CrRh$_{3}$(11-20) slab (#187), 4.0 Å film by r2SCAN+rVV10 → density of states N(E) averaged over approximately E$_{F}$ ± 0.2 eV 1.349 states/eV per atom
IrSiY(010) slab (#62), 4.2 Å film by HSEsol → density of states N(E) averaged over approximately E$_{F}$ ± 0.2 eV 0.484 states/eV per atom